Relaxed structures from a DFT study of W on Si's site near the interface of pseudomorphic Si0.75Ge0.25 on Si(001)

They can include metastable forms and reference structures, such as a clean host or a free molecule. Learned potentials proposed many of the starting structures, and made any amorphous part.

A periodic cell (Ge30Si209W, net moment 2 μB), relaxed in r2SCAN:
240
Lattice="12.174 0 0 0 12.174 0 0 0 32.9198" pbc="T T T"
Si 7.912 0.608 0.688
Si 11.561 1.865 0.693
Si 3.035 3.042 0.71
Si 6.677 4.296 0.69
Ge 10.341 5.487 0.714
Si 1.827 6.695 0.709
Si 5.465 7.935 0.707
Ge 9.118 9.144 0.713
Ge 0.625 10.319 0.691
Si 4.264 11.576 0.715
Ge 0.009 0.037 2.087
Si 3.653 1.227 2.081
Ge 7.305 2.454 2.082
Si 10.967 3.647 2.104
Si 2.404 4.862 2.062
Si 6.101 6.12 2.055
Si 9.747 7.321 2.12
Si 1.227 8.492 2.109
Si 4.85 9.751 2.087
Si 8.469 10.989 2.088
Ge 4.243 5.514 3.44
Si 7.904 6.727 3.437
Si 1.856 0.628 3.469
Si 5.462 1.814 3.461
Si 9.158 3.048 3.472
Si 0.599 4.292 3.462
Si 11.576 7.911 3.477
Si 3.032 9.154 3.469
Si 6.661 10.371 3.46
Ge 10.302 11.585 3.496
Si 6.079 0.022 4.841
Ge 8.525 4.896 4.85
Si 3.605 7.337 4.843
Si 7.283 8.536 4.787
Si 10.97 9.729 4.83
Si 2.457 10.994 4.829
Si 9.715 1.265 4.887
Ge 1.202 2.453 4.873
Ge 4.863 3.644 4.876
Si 0.001 6.096 4.858
Si 7.879 0.674 6.216
Si 10.375 5.483 6.246
Si 1.817 6.708 6.231
Ge 5.471 7.906 6.208
Ge 9.121 9.109 6.193
Ge 0.61 10.396 6.232
Si 4.249 11.64 6.205
Si 11.522 1.847 6.272
Si 3.024 3.072 6.284
Si 6.7 4.275 6.261
Si 3.648 1.252 7.625
Si 7.295 2.467 7.623
Si 10.937 3.671 7.64
Si 2.421 4.901 7.626
Si 6.071 6.074 7.625
Si 9.707 7.275 7.598
Si 1.201 8.527 7.591
Ge 4.873 9.81 7.601
Ge 8.537 11.013 7.598
Si 12.158 0.057 7.655
Si 1.819 0.676 8.994
Si 5.468 1.891 8.984
Si 9.107 3.063 9.012
Si 0.601 4.279 8.992
Si 4.26 5.448 8.995
Si 7.904 6.661 8.966
Ge 11.525 7.961 8.984
Ge 2.992 9.199 9.014
Si 6.704 10.413 8.982
Si 10.351 11.612 9.034
Si 12.133 6.096 10.332
Ge 7.364 8.563 10.316
Ge 6.119 0.069 10.377
Si 9.706 1.246 10.39
Si 1.243 2.492 10.379
Si 4.86 3.666 10.403
Si 8.463 4.874 10.375
Ge 3.659 7.295 10.382
Si 10.928 9.793 10.409
Si 2.367 11.043 10.382
Si 1.734 6.656 11.738
Si 5.569 7.93 11.748
Si 7.92 0.681 11.823
Ge 11.581 1.816 11.753
Si 3.025 3.13 11.781
Si 6.65 4.34 11.785
Ge 10.308 5.52 11.752
Si 9.131 9.185 11.806
Si 0.594 10.369 11.752
Ge 4.213 11.661 11.759
Si 1.204 8.54 13.098
Si 3.61 1.321 13.174
Si 7.282 2.53 13.154
Ge 10.969 3.673 13.193
Si 2.503 4.947 13.196
Si 5.985 6.117 13.209
Si 9.675 7.34 13.155
Ge 4.906 9.791 13.153
Si 8.508 11.005 13.169
Si 0.003 12.145 13.168
W 3.686 7.16 13.344
Si 1.835 0.572 14.513
Si 9.085 3.108 14.546
Si 0.686 4.268 14.513
Si 7.853 6.726 14.522
Ge 11.555 7.919 14.522
Si 3.008 9.136 14.532
Si 10.348 11.566 14.526
Ge 5.395 2.091 14.59
Si 6.71 10.426 14.586
Si 3.943 6.464 15.747
Si 6.042 0.112 15.911
Ge 9.713 1.24 15.91
Ge 1.25 2.42 15.932
Si 8.491 4.916 15.923
Ge 0.047 6.048 15.946
Si 7.285 8.54 15.915
Si 10.943 9.761 15.915
Si 2.437 10.939 15.931
Si 4.759 4.037 16.05
Si 2 6.587 17.214
Si 5.45 7.751 17.177
Si 7.875 0.6 17.3
Si 11.566 1.818 17.31
Si 6.707 4.276 17.333
Si 10.331 5.458 17.289
Si 9.126 9.117 17.271
Si 0.61 10.311 17.277
Si 4.278 11.533 17.276
Si 3.082 3.04 17.35
Si 9.754 7.295 18.64
Si 1.301 8.446 18.565
Si 4.864 9.63 18.555
Si 8.512 10.936 18.634
Si 0.007 12.148 18.642
Si 3.664 1.177 18.655
Si 7.306 2.426 18.659
Si 10.949 3.641 18.662
Si 2.419 4.829 18.71
Si 6.14 6.09 18.695
Si 1.828 0.588 20.008
Si 5.484 1.801 20.014
Si 9.132 3.023 20.02
Si 0.59 4.241 20.043
Si 4.28 5.46 20.016
Si 7.953 6.694 20.041
Si 11.621 7.881 19.951
Si 3.061 9.105 19.978
Si 6.677 10.287 19.957
Si 10.347 11.541 19.994
Si 10.985 9.707 21.331
Si 6.088 12.125 21.339
Si 9.747 1.19 21.367
Si 1.215 2.408 21.377
Si 4.877 3.632 21.375
Si 8.537 4.852 21.383
Si 0 6.081 21.374
Si 3.663 7.29 21.363
Si 7.317 8.515 21.375
Si 2.446 10.929 21.35
Si 7.913 0.573 22.71
Si 11.567 1.802 22.735
Si 3.045 3.028 22.728
Si 6.704 4.242 22.732
Si 10.356 5.468 22.74
Si 1.834 6.687 22.725
Si 5.486 7.9 22.727
Si 9.155 9.119 22.714
Si 0.618 10.328 22.713
Si 4.266 11.544 22.715
Si 3.658 1.199 24.08
Si 7.31 2.407 24.077
Si 10.966 3.637 24.091
Si 2.438 4.858 24.085
Si 6.091 6.073 24.087
Si 9.741 7.295 24.09
Si 1.221 8.511 24.086
Si 4.875 9.726 24.085
Si 8.539 10.94 24.083
Si 0.007 12.151 24.087
Si 1.832 0.597 25.444
Si 5.483 1.811 25.441
Si 9.133 3.026 25.442
Si 4.263 5.468 25.445
Si 7.915 6.687 25.449
Si 11.568 7.906 25.448
Si 3.047 9.124 25.445
Si 6.705 10.335 25.441
Si 0.614 4.252 25.45
Si 10.355 11.555 25.452
Si 9.745 1.21 26.812
Si 1.224 2.427 26.808
Si 4.873 3.641 26.802
Si 8.521 4.855 26.803
Si 0.001 6.08 26.809
Si 3.653 7.297 26.803
Si 7.308 8.513 26.808
Si 10.96 9.731 26.812
Si 2.44 10.95 26.808
Si 6.092 12.163 26.804
Si 7.913 0.604 28.167
Si 11.571 1.827 28.171
Si 3.049 3.04 28.167
Si 6.693 4.253 28.167
Si 10.345 5.469 28.166
Si 1.828 6.695 28.166
Si 5.478 7.907 28.163
Si 9.131 9.128 28.171
Si 0.613 10.346 28.168
Si 4.264 11.562 28.168
Si 0.006 0 29.528
Si 3.656 1.218 29.532
Si 7.3 2.429 29.531
Si 10.958 3.652 29.537
Si 2.438 4.87 29.525
Si 6.079 6.081 29.525
Si 9.733 7.297 29.525
Si 1.222 8.523 29.529
Si 4.873 9.733 29.523
Si 8.522 10.958 29.532
Si 1.828 0.613 30.892
Si 5.475 1.829 30.901
Si 9.124 3.042 30.892
Si 0.615 4.268 30.89
Si 4.255 5.482 30.896
Si 7.901 6.698 30.883
Si 11.562 7.911 30.877
Si 3.052 9.129 30.889
Si 6.69 10.352 30.888
Si 10.351 11.576 30.886
Si 8.494 4.871 32.239
Si 0.018 6.103 32.245
Si 7.274 8.519 32.243
Si 10.951 9.74 32.221
Si 2.47 10.965 32.24
Si 6.085 0.001 32.259
Si 9.741 1.223 32.26
Si 1.219 2.442 32.254
Si 4.856 3.658 32.263
Si 3.648 7.308 32.266

A periodic cell (Ge30Si209W, charge -1, net moment 1 μB), relaxed in r2SCAN:
240
Lattice="12.174 0 0 0 12.174 0 0 0 32.9198" pbc="T T T"
Si 7.92 0.591 0.699
Si 11.567 1.847 0.705
Si 3.041 3.025 0.721
Si 6.684 4.279 0.7
Ge 10.346 5.466 0.727
Si 1.832 6.679 0.718
Si 5.474 7.919 0.713
Ge 9.125 9.129 0.723
Ge 0.632 10.303 0.701
Si 4.274 11.558 0.723
Ge 0.018 0.017 2.103
Si 3.664 1.206 2.093
Ge 7.313 2.434 2.097
Si 10.969 3.621 2.123
Si 2.41 4.843 2.073
Si 6.109 6.1 2.066
Si 9.755 7.301 2.132
Si 1.234 8.473 2.12
Si 4.863 9.73 2.098
Si 8.479 10.969 2.103
Si 1.872 0.595 3.485
Si 5.475 1.782 3.478
Si 9.164 3.01 3.499
Si 0.607 4.263 3.476
Ge 4.254 5.483 3.452
Si 7.916 6.696 3.452
Si 11.586 7.882 3.493
Si 3.047 9.122 3.478
Si 6.678 10.337 3.478
Ge 10.316 11.552 3.516
Si 7.303 8.499 4.811
Si 2.477 10.956 4.844
Si 9.722 1.218 4.921
Ge 1.218 2.421 4.884
Ge 4.875 3.611 4.892
Ge 8.535 4.862 4.872
Si 0.01 6.064 4.876
Si 3.618 7.304 4.856
Si 10.984 9.694 4.854
Si 6.094 12.158 4.86
Si 1.833 6.663 6.245
Ge 5.486 7.861 6.224
Ge 9.145 9.058 6.226
Ge 0.638 10.341 6.25
Si 4.271 11.591 6.228
Si 7.89 0.601 6.258
Si 11.544 1.806 6.286
Si 3.038 3.032 6.303
Si 6.712 4.231 6.283
Si 10.385 5.448 6.271
Si 3.666 1.206 7.639
Si 7.309 2.412 7.639
Si 2.443 4.859 7.647
Si 6.081 6.029 7.649
Si 9.73 7.229 7.647
Si 1.229 8.472 7.618
Ge 4.888 9.755 7.628
Si 0.016 0.008 7.658
Si 10.97 3.632 7.654
Ge 8.528 10.927 7.664
Si 1.844 0.618 9.014
Si 5.486 1.829 9.004
Si 9.137 3.007 9.006
Si 0.624 4.248 9.02
Si 4.272 5.418 9.026
Si 7.904 6.628 8.998
Ge 11.572 7.881 9.03
Ge 3.03 9.101 9.047
Si 10.391 11.548 9.031
Si 6.699 10.276 9.068
Si 9.754 1.189 10.369
Si 1.281 2.452 10.387
Si 4.883 3.615 10.418
Si 8.495 4.822 10.358
Si 0.058 6.048 10.423
Si 10.953 9.733 10.419
Si 2.39 10.965 10.386
Ge 6.122 12.162 10.39
Ge 3.672 7.223 10.478
Ge 7.26 8.402 10.485
Ge 10.325 5.499 11.732
Si 7.977 0.588 11.776
Ge 11.607 1.79 11.752
Si 3.054 3.069 11.81
Si 6.72 4.229 11.772
Si 9.131 9.133 11.786
Si 0.613 10.315 11.77
Ge 4.234 11.533 11.784
Si 1.837 6.6 11.863
Si 5.472 7.677 11.986
Si 3.646 1.23 13.138
Si 7.335 2.401 13.094
Si 9.705 7.324 13.139
Si 1.271 8.505 13.118
Ge 10.9 3.641 13.179
Ge 4.879 9.652 13.207
Si 8.53 10.948 13.155
Si 0.019 12.115 13.153
Si 2.559 4.857 13.264
Si 6.048 5.788 13.418
Si 0.643 4.232 14.429
Si 1.852 0.549 14.48
Ge 5.447 2.018 14.503
Si 9.053 3.074 14.544
Si 7.923 6.701 14.527
Ge 11.57 7.961 14.479
Si 10.355 11.556 14.51
Si 3.031 9.034 14.587
Si 6.707 10.403 14.551
Si 4.986 4.336 15.299
Si 6.056 0.091 15.873
Ge 9.702 1.225 15.896
Ge 1.205 2.358 15.887
W 2.637 4.89 15.861
Si 8.562 4.921 15.919
Ge 0.016 6.111 15.913
Si 3.671 7.17 15.887
Si 7.295 8.543 15.889
Si 10.944 9.771 15.914
Si 2.44 10.921 15.88
Si 6.622 4.367 17.107
Si 5.452 7.921 17.235
Si 4.258 11.579 17.228
Si 7.853 0.624 17.279
Si 11.531 1.848 17.297
Si 3.054 3.03 17.285
Si 10.364 5.471 17.299
Si 1.83 6.816 17.337
Si 9.117 9.144 17.259
Si 0.603 10.385 17.256
Si 7.241 2.524 18.528
Si 12.164 0.025 18.631
Si 3.692 1.223 18.623
Si 2.438 4.909 18.626
Si 6.095 6.116 18.595
Si 9.74 7.323 18.626
Si 4.871 9.758 18.597
Si 8.502 10.973 18.625
Si 10.948 3.665 18.66
Si 1.19 8.602 18.683
Si 1.824 0.655 19.972
Si 5.497 1.874 19.981
Si 9.072 3.079 19.95
Si 0.608 4.297 19.988
Si 4.271 5.516 19.965
Si 7.903 6.719 19.979
Si 11.541 7.94 20.012
Si 3.06 9.172 19.994
Si 6.682 10.364 19.986
Si 10.329 11.588 19.987
Si 6.092 0.031 21.339
Si 9.708 1.254 21.326
Si 1.215 2.47 21.348
Si 4.862 3.691 21.342
Si 8.51 4.896 21.344
Si 3.655 7.329 21.345
Si 7.298 8.543 21.349
Si 2.441 11.002 21.344
Si 12.168 6.112 21.36
Si 10.937 9.772 21.363
Si 7.909 0.629 22.713
Si 11.547 1.854 22.691
Si 3.042 3.071 22.709
Si 6.689 4.285 22.711
Si 10.338 5.497 22.711
Si 1.827 6.723 22.709
Si 5.475 7.935 22.714
Si 9.116 9.153 22.723
Si 0.607 10.38 22.704
Si 4.265 11.603 22.708
Si 12.161 0.03 24.065
Si 3.65 1.246 24.075
Si 7.299 2.456 24.074
Si 10.95 3.671 24.072
Si 2.432 4.894 24.074
Si 6.083 6.108 24.078
Si 9.731 7.322 24.077
Si 1.215 8.55 24.069
Si 4.868 9.767 24.069
Si 8.514 10.98 24.083
Si 1.818 0.632 25.43
Si 5.477 1.844 25.44
Si 9.127 3.057 25.438
Si 0.606 4.279 25.435
Si 4.258 5.495 25.439
Si 7.91 6.71 25.442
Si 11.563 7.931 25.434
Si 3.042 9.154 25.432
Si 6.689 10.367 25.442
Si 10.345 11.583 25.44
Si 6.081 0.016 26.805
Si 9.737 1.233 26.806
Si 1.215 2.454 26.802
Si 4.868 3.668 26.802
Si 8.518 4.879 26.803
Si 12.171 6.103 26.8
Si 3.649 7.323 26.796
Si 7.302 8.537 26.802
Si 10.954 9.754 26.801
Si 2.43 10.978 26.796
Si 7.909 0.618 28.167
Si 11.566 1.839 28.168
Si 3.044 3.055 28.166
Si 6.693 4.267 28.169
Si 10.345 5.484 28.164
Si 1.827 6.708 28.162
Si 5.477 7.92 28.16
Si 9.129 9.142 28.166
Si 0.61 10.358 28.162
Si 4.254 11.578 28.166
Si 0.004 0.009 29.527
Si 3.651 1.229 29.534
Si 7.299 2.439 29.535
Si 10.956 3.661 29.537
Si 2.436 4.881 29.527
Si 6.079 6.092 29.528
Si 9.733 7.308 29.524
Si 1.22 8.532 29.528
Si 4.87 9.744 29.521
Si 8.521 10.967 29.532
Si 1.828 0.611 30.898
Si 5.476 1.828 30.905
Si 9.127 3.041 30.896
Si 0.618 4.267 30.895
Si 4.257 5.481 30.901
Si 7.905 6.698 30.887
Si 11.564 7.909 30.881
Si 3.054 9.127 30.891
Si 6.692 10.351 30.89
Si 10.353 11.575 30.889
Si 8.497 4.866 32.245
Si 7.278 8.515 32.248
Si 10.955 9.735 32.228
Si 2.474 10.96 32.247
Si 9.745 1.218 32.267
Si 1.221 2.437 32.262
Si 4.858 3.653 32.27
Si 0.019 6.096 32.253
Si 3.651 7.304 32.272
Si 6.089 12.17 32.265

A periodic cell (Ge30Si209W, charge -1, net moment 1 μB), relaxed in r2SCAN:
240
Lattice="12.174 0 0 0 12.174 0 0 0 32.9198" pbc="T T T"
Si 7.912 0.605 0.698
Si 11.561 1.859 0.703
Si 3.035 3.039 0.72
Si 6.678 4.293 0.698
Ge 10.342 5.482 0.723
Si 1.827 6.692 0.72
Si 5.467 7.934 0.716
Ge 9.119 9.143 0.724
Ge 0.625 10.316 0.702
Si 4.264 11.573 0.728
Ge 0.008 0.034 2.104
Si 3.651 1.225 2.097
Ge 7.305 2.452 2.094
Si 10.965 3.642 2.117
Si 2.404 4.858 2.074
Si 6.102 6.117 2.066
Si 9.749 7.318 2.13
Si 1.228 8.49 2.123
Si 4.854 9.748 2.103
Si 8.469 10.988 2.102
Si 7.907 6.724 3.449
Si 1.852 0.628 3.491
Si 5.463 1.813 3.476
Si 9.156 3.045 3.49
Si 0.598 4.288 3.475
Ge 4.244 5.511 3.453
Si 11.576 7.907 3.492
Si 3.035 9.153 3.485
Si 6.667 10.368 3.481
Ge 10.3 11.581 3.517
Si 7.292 8.529 4.809
Si 10.968 9.722 4.85
Si 6.081 0.023 4.859
Si 9.711 1.262 4.911
Ge 1.194 2.455 4.898
Ge 4.863 3.642 4.893
Ge 8.525 4.894 4.869
Si 0 6.09 4.875
Si 3.607 7.334 4.858
Si 2.46 10.994 4.85
Si 7.878 0.668 6.245
Si 1.817 6.702 6.245
Ge 5.474 7.902 6.225
Ge 9.13 9.091 6.226
Ge 0.61 10.389 6.249
Si 4.255 11.645 6.229
Si 11.51 1.856 6.304
Si 3.022 3.074 6.304
Si 6.699 4.277 6.28
Si 10.374 5.481 6.27
Si 7.292 2.471 7.647
Si 2.422 4.9 7.65
Si 9.716 7.257 7.646
Si 1.203 8.518 7.605
Ge 4.873 9.807 7.615
Ge 8.533 10.997 7.623
Si 12.165 0.057 7.666
Si 3.653 1.261 7.652
Si 10.922 3.681 7.686
Si 6.067 6.072 7.651
Si 1.824 0.668 9.016
Si 5.47 1.914 9.019
Si 0.601 4.284 9.022
Si 4.249 5.473 9.026
Si 7.893 6.664 9.003
Ge 11.554 7.92 9.027
Ge 3.003 9.16 9.021
Si 6.705 10.383 9.009
Si 10.363 11.601 9.039
Si 9.076 3.085 9.064
Ge 6.118 0.065 10.372
Si 9.713 1.239 10.386
Si 1.254 2.492 10.399
Si 0.034 6.082 10.417
Ge 3.652 7.297 10.448
Ge 7.309 8.531 10.379
Si 10.95 9.779 10.415
Si 2.377 11.015 10.379
Si 4.845 3.692 10.451
Si 8.392 4.892 10.463
Ge 10.308 5.523 11.75
Ge 4.222 11.64 11.749
Si 7.926 0.683 11.805
Ge 11.584 1.805 11.753
Si 3.016 3.129 11.83
Si 1.822 6.644 11.843
Si 5.508 7.922 11.812
Si 9.13 9.189 11.779
Si 0.612 10.343 11.767
Si 6.552 4.403 11.933
Si 3.61 1.278 13.142
Si 7.255 2.504 13.149
Si 9.694 7.359 13.137
Si 1.28 8.53 13.108
Ge 4.883 9.781 13.143
Ge 10.88 3.639 13.187
Si 8.52 11.007 13.151
Si 0.012 12.131 13.154
Si 2.516 4.919 13.271
Si 5.881 6.26 13.417
Si 0.618 4.238 14.439
Si 1.865 0.497 14.485
Si 7.903 6.748 14.526
Ge 11.576 7.962 14.469
Si 3.13 8.931 14.509
Si 6.731 10.381 14.543
Si 10.358 11.561 14.512
Ge 5.427 1.893 14.566
Si 9.032 3.075 14.56
Si 4.117 6.834 15.295
Si 2.496 10.82 15.849
Si 6.083 0.005 15.906
Ge 9.712 1.221 15.904
Ge 1.237 2.332 15.889
Si 4.803 3.789 15.911
W 2.61 4.943 15.864
Si 8.469 4.906 15.903
Ge 12.123 6.081 15.903
Si 7.36 8.559 15.911
Si 10.971 9.768 15.904
Si 5.475 7.8 17.091
Si 0.647 10.346 17.231
Si 4.272 11.5 17.238
Si 7.882 0.58 17.297
Si 11.556 1.825 17.301
Si 3.091 2.925 17.327
Si 6.658 4.257 17.264
Si 10.294 5.436 17.283
Si 1.817 6.695 17.284
Si 9.17 9.137 17.273
Si 4.878 9.627 18.528
Si 7.3 2.43 18.618
Si 2.454 4.827 18.626
Si 6.1 6.094 18.601
Si 9.747 7.29 18.624
Si 1.258 8.535 18.62
Si 8.528 10.934 18.642
Si 0.016 12.154 18.622
Si 3.675 1.115 18.666
Si 10.945 3.639 18.651
Si 6.68 10.281 19.946
Si 1.823 0.576 20.009
Si 5.495 1.801 19.998
Si 9.121 3.019 19.998
Si 0.617 4.235 19.983
Si 4.281 5.462 19.964
Si 7.915 6.682 19.984
Si 11.591 7.876 19.967
Si 3.088 9.106 19.979
Si 10.36 11.544 19.99
Si 4.875 3.638 21.344
Si 8.524 4.855 21.349
Si 0.016 6.062 21.349
Si 3.663 7.272 21.345
Si 10.977 9.709 21.337
Si 6.094 12.123 21.327
Si 9.748 1.195 21.355
Si 1.22 2.414 21.356
Si 7.309 8.498 21.351
Si 2.453 10.922 21.353
Si 7.917 0.57 22.701
Si 11.571 1.807 22.718
Si 3.05 3.03 22.709
Si 6.7 4.241 22.711
Si 10.355 5.461 22.707
Si 1.836 6.679 22.713
Si 5.483 7.891 22.712
Si 9.143 9.108 22.704
Si 0.621 10.319 22.711
Si 4.273 11.548 22.711
Si 3.661 1.203 24.071
Si 7.31 2.407 24.064
Si 10.962 3.638 24.076
Si 2.441 4.854 24.076
Si 6.092 6.067 24.077
Si 9.745 7.285 24.073
Si 1.224 8.5 24.08
Si 4.877 9.72 24.074
Si 8.536 10.933 24.074
Si 0.009 12.152 24.073
Si 1.833 0.597 25.435
Si 5.485 1.811 25.435
Si 9.132 3.024 25.432
Si 0.613 4.25 25.44
Si 4.265 5.465 25.439
Si 7.919 6.679 25.438
Si 11.568 7.898 25.441
Si 3.049 9.12 25.439
Si 6.703 10.33 25.436
Si 10.356 11.55 25.441
Si 9.746 1.206 26.803
Si 1.223 2.425 26.801
Si 4.875 3.638 26.799
Si 8.522 4.85 26.799
Si 0.002 6.075 26.806
Si 3.656 7.293 26.8
Si 7.311 8.507 26.802
Si 10.961 9.726 26.805
Si 2.441 10.948 26.801
Si 6.092 12.159 26.798
Si 7.914 0.601 28.164
Si 11.571 1.822 28.168
Si 3.049 3.037 28.165
Si 6.695 4.25 28.167
Si 10.345 5.464 28.165
Si 1.829 6.692 28.165
Si 5.481 7.903 28.161
Si 9.132 9.124 28.168
Si 0.614 10.342 28.164
Si 4.264 11.559 28.166
Si 3.655 1.215 29.532
Si 7.301 2.425 29.532
Si 10.958 3.647 29.538
Si 2.439 4.867 29.527
Si 6.081 6.078 29.528
Si 9.735 7.294 29.525
Si 1.223 8.52 29.53
Si 4.874 9.73 29.523
Si 8.522 10.954 29.532
Si 0.007 12.17 29.528
Si 1.829 0.608 30.897
Si 5.475 1.826 30.904
Si 9.125 3.038 30.896
Si 0.616 4.264 30.895
Si 4.256 5.479 30.901
Si 7.902 6.696 30.887
Si 11.563 7.908 30.881
Si 3.054 9.126 30.893
Si 6.691 10.35 30.892
Si 10.352 11.573 30.889
Si 8.495 4.867 32.244
Si 7.275 8.518 32.249
Si 10.952 9.737 32.228
Si 2.471 10.962 32.249
Si 9.742 1.219 32.266
Si 1.219 2.438 32.261
Si 4.856 3.654 32.269
Si 0.019 6.099 32.252
Si 3.649 7.306 32.273
Si 6.084 12.172 32.267
